H diffusion along the Σ5 (310)[001] symmetric tilt grain boundary in fcc Au was studied in RPBE (remark: the same calculation in r2SCAN missed its lab check), where its excess energy of H on a substitutional site over the most favorable H configuration there equals 0.01 eV and its relative energy of interstitial H, referenced to the most stable H state there equals 0.00 eV.
gaseous AlH3(NMe3) (name: trihydrido(trimethylamine)aluminium) was studied in binary-encounter-Bethe (BEB) theory on G0W0 levels//ωB97X-D3(BJ) (remark: not checked against measurements), where its electron energy E_max at peak ionization cross section equals 68 eV.
Within r2SCAN+rVV10, SiMe4 adsorbed on bare β-Si3N4(0001) (adsorbed as the whole molecule, 0.67 per square nanometre) (remark: the surface is metastable, as it has a lower form; at best metastable, as a reacted form is lower in r2SCAN+rVV10) is found to have a shortest bond from adsorbate C to surface Si of 2.01 Å, a maximum change in Si–C bond length upon adsorption of 0.102 Å and a maximum change in C–H bond length upon adsorption of 0.026 Å.
Within GGA-PBEsol, perovskite BaZrO3 with 1 Zr replaced by Ge in a supercell of 8 formula units (C2/m phase, no external stress, a ≤ b ≤ c in pseudocubic notation) (remark: the same calculation in r2SCAN+rVV10 missed its lab check; its symmetry isn't settled) is found to have a soft TO mode frequency for E ∥ a of 111 cm-1, a frequency of the soft mode polarized along b of 109 cm-1, a soft phonon frequency for polarization along c of 109 cm-1, a proportion of the ionic dielectric response along a arising from the soft phonon of 0.43, a Δε_soft/ε_ion along b of 0.21 and a Δε_soft/ε_ion along c of 0.21.
Within r2SCAN+rVV10 on r2SCAN geometries, one impact of a neutral 5 eV O atom on a-SiO2 (free OH areal density 1.4 nm⁻²) (incident along the normal, aimed at a point 0.1 Å from the highest Si atom, on a line that passes 1.28 Å from O at the top and 1.96 Å from H 0.1 Å above the top, slab at 0 K, at the moment of the greatest force on the projectile) (remark: not checked against measurements; one trajectory, not a mean; a learned potential made the glass) is found to have an E_pot relative to the resting slab plus the isolated projectile of 2.48 eV.
Within r2SCAN+rVV10//rev-vdW-DF2, the reaction Co(iPr-amd)2* → Co(CH3CH(CH3)NC(CH2)NCH(CH3)CH3)(iPr-amd)* + H* on Si-terminated CoSi2(111) precovered with 16.1 Si per nm² (1.49 nm² cell, iPr-amd: N,N'-diisopropylacetamidinate) (remark: the same calculation in rev-vdW-DF2 missed its lab check on clean surfaces' barriers; may be bound too weakly, as this method favours another spin) is found to have an activation barrier relative to the adsorbed reactant of 1.20 eV and a transition-state energy relative to the gas-phase reactant of -0.08 eV.
Within HSE, a substitutional zirconium impurity (Zr_C) in cubic diamond (carbon) (global-minimum configuration found for each charge state) is found to have a change in defect formation energy at -1.5% volumetric strain under hydrostatic deformation, charge state +1, Fermi level at the VBM of 694 meV, a change in defect formation energy at +1.5% volumetric strain under hydrostatic deformation, charge state +1, Fermi level at the VBM of -678 meV, an E_f(ε) − E_f(0) for charge state q = +1 with EF at the VBM, biaxial strain ε = -2% in the (001) plane, most favorable orientation of 1686 meV, an E_f(ε) − E_f(0) for charge state q = +1 with EF at the VBM, biaxial strain ε = +2% in the (001) plane, most favorable orientation of -1402 meV, a change in defect formation energy at -1% strain under uniaxial stress along [110] for charge state +1, most favorable orientation, Fermi level at the VBM of 287 meV and a change in defect formation energy at +1% strain under uniaxial stress along [110] for charge state +1, most favorable orientation, Fermi level at the VBM of -507 meV.
Interstitial C next to a vacancy of Hf in HfAl (space group Cmcm) was studied in RPBE (remark: not checked against measurements; a lower pair with a displaced host atom isn't counted; only metastable, as the same atoms are lower as a pair), where its ΔEf relative to the most stable C site (Hf-rich limit set by E_f = 0 for a native defect) equals 3.54 eV, its ΔEf relative to the most stable C site (Al-rich limit set by E_f = 0 for a native defect) equals 2.36 eV and its relative formation energy of C (most stable site = 0) at chemical potentials midway between the two limits equals 2.95 eV.
perovskite BaTiO3 with Ba partly replaced by 1 Bi and 1 K in 8 formula units (stress-free monoclinic Cm phase, most stable ordering found, pseudocubic frame with a ≤ b ≤ c) was studied in PBEsol on r2SCAN+rVV10 geometries (remark: not checked against measurements; functionals give different space groups), where its mean Born effective charge Z*aa of O equals -3.14 e, its average O Born charge Z* parallel to b equals -3.14 e and its mean Born effective charge Z*cc of O equals -2.69 e.
Within r²SCAN, a Zn atom (neighbours O at 1.90, 1.95, 2.01 and 2.06 Å; nearest metal Zn at 2.81 Å; 4.79 Å from the defect) at an O vacancy holding one H (charge 0; as H on metal; the missing O was bonded to 1 In and 2 Zn; nearest metals Zn at 1.6 Å, In at 2.1 Å, In at 2.5 Å, Ga at 3.0 Å and Zn at 3.0 Å) in amorphous InGaZnO_x (In/Ga/Zn molar ratio 1/1/4) (remark: a learned potential made the glass; this form is never the stable one in HSE06) is found to have a s-orbital spin population in the atom's PAW sphere of 0.003 electrons, an atomic p spin population (PAW sphere) of 0.003 electrons and a d spin density integrated over the atom's PAW sphere of 0.001 electrons.
Interstitial Ti in ZrSiO4 (space group I41/amd) (in the growth that favours it most, with chemical potentials relative to the elements of -1.25 eV for Ti) was studied in r2SCAN with HSE06 band edges (remark: a lower state may be missing; an unsure finite-size correction; not checked against measurements), where its E_f(q = +4, EF = E_VBM) equals -9.71 eV, its E_f(q = +3, EF = E_VBM) equals -7.56 eV and its formation energy ΔEf with the Fermi level at the center of the bandgap equals 2.11 eV.
H_O in low-density a-InGaZnO4 (4.75 g/cm³) (per-site values, averaged) was studied in HSE06 + transition-state theory with r2SCAN prefactors (remark: a learned potential made the glass; not checked against measurements), where its log10 of the hop rate (s⁻¹) for the lowest-barrier H jump between metal atoms, charge state +1, 100 °C equals -6.8 and its log10 of the hop rate (s⁻¹) for the lowest-barrier H jump between metal atoms, charge state +1, 250 °C equals -0.9.
Within r²SCAN, an In atom (bonded to 6 O; 3.70 Å from the defect) at an O vacancy holding two H (charge 0; as two H on metals; the missing O was bonded to 1 In, 1 Ga and 1 Zn; nearest metals Ga at 1.8 Å, Zn at 1.9 Å, In at 2.2 Å, Ga at 3.2 Å and Ga at 3.5 Å) in amorphous In-Ga-Zn oxide (In:Ga:Zn = 3:2:1) (remark: not checked against measurements; a learned potential made the glass; with the core hole its sign may differ) is found to have an initial-state In 1s binding energy relative to the average for indium in the defect-free film of -0.06 eV and a change in the atom's initial-state In 1s binding energy on introducing the defect of -0.21 eV.
Within RPBE on rescaled PBEsol geometries, a free-standing (111) slab, 0.4 nm thick, of nickel (Ni) (space group Fm-3m, #225) (2-layer slab) (remark: this method missed its lab check on elements' work functions) is found to have a WF of 4.84 eV.
Within r2SCAN+rVV10, Pb_1 on W(100) (remark: the slab's magnetism may be an artefact) is found to have an energy change for site exchange with a surface atom of 1.274 eV.
Within DD-PBE0 on HSE06 geometries, an arsenic–vacancy defect pair (As_Ge–V_O) in rutile germanium dioxide (space group P42/mnm, #136) (q = 0, S = 1/2, approximate Cs symmetry) (remark: this charge is never the stable one) is found to have a spin population summed over all As atoms of 0.08 electrons, a spin population summed over all Ge atoms of 0.46 electrons and a spin population summed over all O atoms of 0.46 electrons.
Within r2SCAN+rVV10, the etch step *Al + *NH2 + HCl(g) + H2O(g) → *Al-Cl + H2O(g) + NH3(g) (HCl turning NH2 into NH3, with H2O as the proton's relay) on AlN(10-10) surface with one NH2 on every surface Al atom and one H on every surface N atom (computational cell spanning 0.93 nm² in the surface plane) is found to have a bond length d_Al–Cl in the product for the bond formed in the reaction of 2.18 Å.
An osmium-on-gallium substitution (Os_Ga) in gallium arsenide (GaAs) (charge 0, spin 1/2, about C3v symmetry, nucleus: Ga with 4 As at 2.45 Å, 8.09 Å from the atom with the most spin, mean of 3 alike) was studied in r2SCAN on HSE06 geometries (remark: sensitive to the k-mesh; the isotropic part lacks core polarization; in a test radical the isotropic part was over 25% off the all-electron value), where its A_iso(⁶⁹Ga) equals 38.8 MHz and its anisotropic part (A∥ − a_iso)/2 of the ⁶⁹Ga hyperfine interaction equals 1.14 MHz.
The O atom (of those within 4 Å) whose 1s level changes most at an O vacancy (charge +2) in amorphous InZnO_x (In/Zn = 2/1) was studied in LAK ΔSCF on r2SCAN geometries (remark: not checked against measurements; a learned potential made the glass; without the cell's charged background, about 0.2 eV higher per unit of positive charge; some sites aren't minima in HSE06; some sites include a lasting rearrangement of the glass), where its O 1s core-level shift (CLS) from the mean O 1s binding energy of the defect-free film, averaged over the 9 sites with 3 In and 1 Zn nearest neighbours equals 0.34 eV and its mean shift in O 1s core-electron binding energy (ΔCEBE) across the 12 sites whose first coordination shell is 4 In, measured from the O average in the defect-free film equals 0.38 eV.
An O atom (bonded to 1 Ga and 3 Zn; 3.08 Å from the defect) at an O vacancy (charge 0; the missing O was bonded to 4 Zn; nearest metals Zn at 1.5 Å, Zn at 1.7 Å, Zn at 2.4 Å, Zn at 2.9 Å and Zn at 3.0 Å) in amorphous GaZnO_x (Ga/Zn = 1/5) was studied in HSE06 on r2SCAN geometries (remark: such values missed their lab check; a learned potential made the glass; includes a lasting rearrangement of the glass), where its electric quadrupole coupling constant C_Q of the O-17 nucleus equals -3.25 MHz.
Within PBEsol at r2SCAN's lattice, B on Si's site next to P on Si's site in HfSiO4 (space group I41/amd) (charge 0, Cs symmetry, local vibrational mode: the highest of 6) (remark: its lab check passed, but had no case like this; may lie within the host's longitudinal optical band) is found to have a harmonic vibrational frequency of 1117 cm-1.
A C atom (bonded to O and Mo, and to N of the surface) of intact adsorbed Mo(CO)6 on GaN(10-10) (clean surface) (surface concentration Γ = 1.01 nm⁻²) was studied in r2SCAN+rVV10, where its C–O bond length equals 1.27 Å, its C–Mo bond length equals 2.27 Å, its adsorbate–substrate bond distance d(C–N) equals 1.38 Å and its Δz above the uppermost heavy atom of the adsorbate-free surface equals 1.2 Å.
A hafnium–vacancy defect pair (Hf_La–V_La) in hexagonal lanthanum oxide (space group P-3m1, #164) (charge +1, spin 1/2, about C1 symmetry, nucleus: La with 7 O at 2.27 to 2.82 Å, 2.63 Å from the atom with the most spin) was studied in DD-PBE0 on HSE06 geometries (remark: a lower, rearranged state exists), where its Voronoi spin population of the atom equals -0.004 electrons.
Within HSE, interstitial H in h-BN (space group P63/mmc) (net spin 0 μB at charge +1 and 1 μB at charge 0) (remark: one charge is never the lowest (negative U); the carrier changes its orbital on the way; such barriers missed their lab check, and real ones can be far lower) is found to have a classical hole-capture energy barrier from the crossing of the configuration-coordinate curves, initial charge 0 of 0.16 eV.
SiMe2(NMe2)2 adsorbed on bare InP(110) (coverage 0.68 per nm², intact) was studied in ωB97M-V//r2SCAN+rVV10 (remark: the same calculation in r2SCAN+rVV10 missed its lab check), where its Ead (negative values indicate attraction to the surface) equals -1.37 eV.
Within HSE06 on r2SCAN geometries, GaAs (space group F-43m) doped with Tl to 1.4×10²¹ cm⁻³ (6.25% substitution of Ga) (neutral dopants arranged periodically, fixed undoped r2SCAN cell, without spin-orbit interaction) (remark: this method missed its lab check) is found to have a calculated doping-induced band gap change between the host-like band edges of -0.078 eV.
the second transition state in the aqueous cleavage of the Si-Si bond of Si(SiH3)2(OH)-SiH3 (a cluster model of silicon) by water (helped by NH3) (3 further explicit waters, etchant at 1 mol/L, direct path with no adduct; at this point: H transfer) was studied in B3LYP-D4/C-PCM, where its Si-Si bond distance (bond to the leaving group) equals 3.995 Å and its magnitude of the imaginary vibrational frequency equals 983 cm-1.
an O vacancy near the interface of amorphous Al2O3 on SnO(001) (6.1 Å into the amorphous Al2O3 from interface 2, at a site bonded to 3 Al, Fermi level at the VBM of SnO, against O2 molecules) was studied in HISS (remark: one site in one model; not checked against measurements), where its formation energy for a defect charge of +1 equals 6.07 eV.
A Si dangling bond (backed by three Si, a centre of the Pb family) near the interface of interface model 3 of SiO2 on Si(001) (0.9 Å into the Si from interface 1, total charge 0, reaction: Si-H + H′2 → Si-H′ + HH′) was studied in r²SCAN (remark: one path at one site in one model; the same calculation in HSE06 missed its lab check), where its forward barrier height equals 2.57 eV, its activation energy for the reverse reaction, Ea,r equals 2.44 eV and its ΔE = E_final − E_initial equals 0.13 eV.
A carbon–calcium defect pair (C_O–Ca_Ga) in beta-gallium oxide (charge 0, spin 1/2, on the O site with 3 Ga at a mean 1.91 Å and the Ga site with 6 O at a mean 2.00 Å, about C1 symmetry, nucleus: O with 1 C at 1.42 Å and 2 Ga at 1.91 to 2.18 Å, 1.42 Å from the atom with the most spin) was studied in r2SCAN on HSE06 geometries, where its electric quadrupole interaction constant eQV_zz/h of O-17 equals -7.49 MHz and its Voronoi spin population of the atom equals 0.130 electrons.
Within harmonic transition-state theory on optB88-vdW//rev-vdW-DF2, the reaction Zr(MeCp)* + H* → Zr* + MeCpH* on Si-terminated ZrSi2(021) (axes c < a < b) (MeCpH: 1-methylcyclopentadiene) (remark: the same calculation in rev-vdW-DF2 missed its lab check on barriers; the path's real top is probably higher; only an estimate, as no saddle converged) is found to have a log10(kf/s⁻¹) at 200 °C, per site at unit coverages of -18.6, a log10(kf/s⁻¹) at 300 °C, per site at unit coverages of -12.9, a log10(kf/s⁻¹) at 400 °C, per site at unit coverages of -8.9 and a 300 °C reverse rate constant per site at unit coverages, log10(k/s⁻¹) of 6.9.
Within r2SCAN+rVV10//rev-vdW-DF2, the reaction O2* → 2 O* on Ir(211) precovered with 1.6 (EtCp) per nm² (1.82 nm² cell) (remark: the same calculation in rev-vdW-DF2 missed its lab check on clean surfaces' barriers; no saddle was found on the path; the clean surface's cell may differ in width) is found to have an adsorbate-induced change in the proposed pathway's maximum energy with respect to the clean surface (gas reference) of -0.14 eV.